First-principles data

| crystal | space group | system | method | remark | result |
|---|---|---|---|---|---|
| Cu3In2Sb4 | P3 | - | r2SCAN+rVV10 | - | heat of formation 0.0 eV atom⁻¹ |
| YTiO3 | P-1 | - | r2SCAN+U | - | heat of formation -3.5 eV atom⁻¹ |
| Ta4Si3 | I-43d | (100) slab | r²SCAN | - | work function 4.5 eV |
| ZnGaN2 | P3m1 | - | r²SCAN | - | heat of formation -0.3 eV atom⁻¹ |
| Ti2SiS5 | P-1 | - | r2SCAN+rVV10 | the magnetic order is undecided | magnetic moment per atom 0.1 μB per atom |
| RuSbTe4 | C2/m | - | r2SCAN+rVV10 | - | magnetic moment per atom 0.0 μB per atom |
| β-PdH | - | - | r2SCAN+rVV10 | - | heat of formation -0.1 eV atom⁻¹ |
| Hf3Ti4Fe16Sb | P-43m | - | r²SCAN | - | calculated energy band gap 0.0 eV |
| AlAsO4 | Cmmm | - | r2SCAN+rVV10 | - | modulus of rigidity 162 GPa; Young's modulus (Y) 397 GPa |
| Ag4WO5 | Cmcm | - | HSE06 | - | magnetic moment per atom 0.0 μB per atom |
| Sr5V6O18 | C2/m | double counting: following, bands: pbesol, kelvin: 600 | PBEsol+DMFT at 600 K | - | magnetic-ion PDOS normalized to the total DOS at the poorer DMFT gap edge (0 when the gap is absent or determined by a wide band) 0.00 % |
| Rh2Si3Bi | P21/m | - | r²SCAN | - | volume 18 Å^3/atom |